Computed values

Ag3SbSe3 (R3c, no. 161) / HSE06 / V/N 26.0 Å3/atom